Calculations on CH3CH2OH* → CH3CHOH* + H* on ethylbenzene-precovered Ru(0001) (1.3 molecules/nm²) (1.59 nm² cell, PhEt: ethylbenzene) with rev-vdW-DF2 (remark: this method missed its lab check on clean surfaces' barriers; any barrier to entering the layer is left out) yield an energy of the transition state relative to the gas-phase reactant of 0.09 eV.
Calculations on the reaction N2H4* → NH2NH* + H* on Mo(110) precovered with 1.7 (CH3)3CN per nm² (1.75 nm² cell) with optB88-vdW//rev-vdW-DF2 (remark: the same calculation in rev-vdW-DF2 missed its lab check on clean surfaces' barriers; any barrier to entering the layer is left out) yield an energy of the transition state relative to the gas-phase reactant of -1.06 eV.